Within PBEsol at r2SCAN's lattice, Mg on Hf's site in monoclinic HfO2 (P21/c) (charge -2, C1 symmetry) is found to have a ⟨d(Mg–O)⟩ over 2 O neighbors of the defect Mg of 2.050 Å.